crystal; symmetry; functional; remark; maximum zone-center phonon frequency (no LO-TO splitting) [1/cm]
NiTe; R3m; DFT (r2SCAN); without LO-TO splitting; 236